DFT results

formula & system & theory & remark & smallest bonded Si–Ni distance [Å] & largest bond length d(Si–Ni) [Å] & Si(surface)-Hf(adsorbate) bond distance [Å] \\
\hline
bare NiSi(010), in the setting Pnma, whose b is the shortest axis & surface Si atom (bonded to 6 Ni, and to Hf of the adsorbate; 1.4 Å below the adsorbate-free surface's top heavy atom) beside reacted HfI4 (split into HfI2 (on Ni and Si), I (on Ni) and I (on Si)), coverage 0.89 per nm² & r2SCAN+rVV10 & the thin slab distorts; the surface is metastable, as it has a lower form; other products may be lower & 2.31 & 2.43 & 2.94 \\